Simulation summary

PBEsol on r2SCAN geometries run on ScAl in Pm-3m, chromium impurity atoms dissolved, rich limits set by the pure elements or spontaneous vacancies, ignoring other compounds (remark: the same calculation in r2SCAN missed its lab check; this route is in doubt) finished: equilibrium activation energy of diffusion by Sc vacancies, from its most stable site (Sc-rich) = 4.11 eV, equilibrium activation energy of diffusion by Al vacancies, from its most stable site (Sc-rich) = 3.32 eV, equilibrium activation energy of diffusion by Sc vacancies, from its most stable site (Al-rich) = 1.89 eV, equilibrium activation energy of diffusion by Al vacancies, from its most stable site (Al-rich) = 4.84 eV